Fe5Ga3Ge2 [Cmcm, no. 63]; r2SCAN; density of states at the Fermi level 0.36 per eV per atom
Pd5Pt5Cu2 [C2/m, no. 12]; r2SCAN; density of states at the Fermi level 1.21 per eV per atom
Ca2Ir3Ga9 [C2/c]; r2SCAN; density of states at the Fermi level 0.33 per eV per atom
CaGaAl [C2/m, no. 12]; r2SCAN; density of states at the Fermi level 0.27 per eV per atom
TiFeRhSn [F-43m]; r2SCAN; density of states at the Fermi level 0.34 per eV per atom
NiPt6Sb [Fmmm]; r2SCAN; density of states at the Fermi level 0.87 per eV per atom
AgSn2GeSe4 [P2/m, no. 10]; r2SCAN; density of states at the Fermi level 0.29 per eV per atom
Ta2NbV [P4/mmm]; r2SCAN; density of states at the Fermi level 1.23 per eV per atom
HfPdGe [P-62m, no. 189]; r2SCAN; density of states at the Fermi level 0.24 per eV per atom
NdPtSb [P63mc]; r2SCAN; density of states at the Fermi level 0.25 per eV per atom
WMnAl [I4mm, no. 107]; r2SCAN; density of states at the Fermi level 0.40 per eV per atom
RhZn2 [Cmcm, no. 63]; r2SCAN; density of states at the Fermi level 0.21 per eV per atom
Ca3Sn2 [P4/mbm, no. 127]; r2SCAN; density of states at the Fermi level 0.44 per eV per atom
Y6MnTe2 [P-62m]; r²SCAN+rVV10; density of states at the Fermi level 0.54 per eV per atom
TiNi2Rh [P4/mmm, no. 123]; r2SCAN; density of states at the Fermi level 0.46 per eV per atom
LaZn4Si3 [P4/mmm, no. 123]; r2SCAN; density of states at the Fermi level 0.21 per eV per atom
La3Cu4Sb4O2 [I4/mmm, no. 139]; r2SCAN; density of states at the Fermi level 0.24 per eV per atom
La2Co3Si [R-3m, no. 166]; r2SCAN; density of states at the Fermi level 0.56 per eV per atom
La6Ir3Pt [P21/m]; r2SCAN; density of states at the Fermi level 0.63 per eV per atom
AuScSnTe3 [Cmcm, no. 63]; r²SCAN+rVV10; density of states at the Fermi level 0.10 per eV per atom
Nb3Mn4B7 [Cmcm, no. 63]; r2SCAN; density of states at the Fermi level 0.37 per eV per atom
NbPd2Cu [I4/mmm, no. 139]; r2SCAN; density of states at the Fermi level 0.51 per eV per atom
ScUSe3 [Cmcm, no. 63]; r2SCAN; density of states at the Fermi level 0.10 per eV per atom
CoNi2B [Cmcm, no. 63]; r2SCAN; density of states at the Fermi level 0.68 per eV per atom